Crystal	Case	Method	Remark	Result
polar orthorhombic (Pca21) HfO2 with La on 6.25% of the cation sites and compensating vacancies on 1.56% of the O sites	(001) film at 0% biaxial strain, one quasi-random Hf30La2O63 cell, uniform polarization reversal through the tetragonal structure	r2SCAN	not checked against measurements; the tetragonal structure is distorted	ferroelectric switching barrier 67.6 meV per formula unit; ΔE between final and initial polarization states, E_final − E_initial, with dopants kept on their original sites 45.0 meV per formula unit; ferroelectric polarization Ps along c, half of the total reversal 2P_s 45.7 μC/cm²
TiSi2(131) surface step SiCl3I(ad) → SiCl3(ad) + I(ad) (Strukturbericht C54, Si/Ti-terminated, cell edges a < b < c)	-	harmonic transition-state theory on rev-vdW-DF2	this method missed its lab check on barriers; an adsorbate has partly split; it probably has a faster way to split	log10 of the forward rate coefficient in s⁻¹ at 200 °C 10.1; log10 of the forward rate coefficient in s⁻¹ at 300 °C 10.4; log10 of the forward rate coefficient in s⁻¹ at 400 °C 10.7
amorphous multicomponent oxide with In, Ga and Zn cations in a mole ratio of 2:3:1	O atom (bonded to 1 In, 2 Ga and 1 Zn; 2.47 Å from the defect) at an O vacancy holding two H (charge +2; as one H on metal and a hydroxyl; the missing O was bonded to 1 In and 2 Ga; nearest metals Ga at 1.8 Å, In at 2.2 Å, Ga at 2.5 Å, Ga at 3.4 Å and Ga at 3.8 Å)	HSE06 on r2SCAN geometries	such values missed their lab check; a learned potential made the glass	¹⁷O NMR quadrupolar coupling parameter C_Q 1.37 MHz
gaseous Ir(NH2NH)Cl2	-	r2SCAN-D4//ωB97X-D3(BJ)	strong spin-orbit coupling is left out	S–T gap (E_triplet − E_singlet) 4.3 kJ/mol
4H-SiC	F_{C}-Ti_{Si} associate, 4H polytype, charge 0, spin 1/2, on the hexagonal site of Si and the quasi-cubic site of C, about Cs symmetry, nucleus: Si with 4 C at 1.88 to 1.90 Å, 5.21 Å from the atom with the most spin, mean of 2 alike	r2SCAN on HSE06 geometries	-	Voronoi spin population of the atom 0.013 electrons
α-cristobalite SiO2(101) with 4.9 single silanols per nm²	reaction Si-O-H* + GaMe3 → Si-O-GaMe2* + CH4 (next cycle's ligand exchange; following O-H* + SiCl4 → O-SiCl3* + HCl and then O-SiCl3* + H2O → O-SiCl2(OH)* + HCl and then O-SiCl2(OH)* + H2O → O-SiCl(OH)2* + HCl and then O-SiCl(OH)2* + H2O → O-Si(OH)3* + HCl; the grafted Si is bonded to one O of the surface), 1.63 nm² cell	transition-state theory on r2SCAN+rVV10	this method missed its lab check on barriers	log_10 k(300 °C) for barrier crossing by the adsorbed reactant (k in s⁻¹) 7.2; log_10 k(400 °C) for barrier crossing by the adsorbed reactant (k in s⁻¹) 8.0
the reactant complex of the gas-phase protolysis WHCp2Cl + HCl → WCp2Cl2 + H2	singlet	ωB97X-D3(BJ)	-	entropy relative to the separated reactants at 298 K and 1 bar -125.3 J/(mol K); Hirshfeld group charge Q of the atoms originating from the first reactant 0.10 e
reaction CoCp(CO)2* → CoCp(CO)* + CO* on Co/Si-terminated CoSi(100) precovered with 20.5 Co per nm²	slab cell with a surface area of 1.56 nm²	RPBE//rev-vdW-DF2	may include the slab's own magnetism; a pose with a barely broken bond is lower; an adsorbate's ring lies on the surface, and has nearly left its metal; an adsorbed state may be short-lived; it may split as it lands; no saddle was found on the path	ΔE_max of the proposed path vs. adsorbed reactant 0.06 eV
Be4(NO3)6O(s)	molecular crystal, space group Pa-3, 8 formula units per primitive cell	r2SCAN-D4//rev-vdW-DF2	the same calculation in rev-vdW-DF2 missed its lab check on differences between like compounds; melting and decomposition are ignored	log10 of the 25 °C saturation vapor pressure in Pa -3.5; log10 of the 75 °C saturation vapor pressure in Pa -0.5; log10 of the 125 °C saturation vapor pressure in Pa 1.8; log10 of the 175 °C saturation vapor pressure in Pa 3.5; temperature giving 1 Torr saturation vapor pressure over the solid 407 K
zero-bias junction of FE Hf0.5Zr0.5O2(001) (Pca2_1) with Ta-terminated TaN(111) on both sides	ordered alloy slab spanning 8 cation planes, NaCl-structure TaN constrained to the film's in-plane lattice, one domain, abrupt interfaces, 1/2 extra nitrogen per outermost cation at the top interface, P referenced to cubic fluorite and pointing away from that interface	r2SCAN+rVV10	not checked against measurements	mean cation–anion relative polar displacement along the plane normal in the bulk 0.29 angstrom
Si(100)-(2×1), with one NH2 and one H on each dimer, and every NH2 on the same side of the row	F atom (bonded to Cl; accepting an H bond from N; one of 3 alike) of intact adsorbed ClF3, coverage 0.85 per nm²	r2SCAN ΔSCF on r2SCAN+rVV10 geometries	at best metastable, as a reacted form is lower; less sure, as electrons probably drifted into a level that the hole pulls down	BE(F 1s) relative to E_vac of the surface prior to adsorption (single-line experimental calibration) 688.22 eV
Ti interstitial in a-In2O3	charge q = +4, EF − E_VBM = Eg/2, mean of the per-cell minimum-energy sites	HSE06 on r2SCAN geometries	not checked against measurements; a learned potential made the glass	formation energy with μ_Ti set to the energy of an isolated Ti atom -14.69 eV